Simulation summary

- Ir3O8 (R-3): r2SCAN ρ 9.98 g/cm3, energy relative to the most stable decomposition products 156 meV/atom, cohesive energy 4.63 eV/atom, total DOS at the Fermi energy 0.50 per eV per atom